Calculated properties

1. Rb2Al2PbSn (space group P4mm), +6.75% shear strain between [110] and [001]: DFT (r2SCAN) (remark: doubtful) average DOS within approximately ±0.2 eV of the Fermi level 0.148 states/eV per atom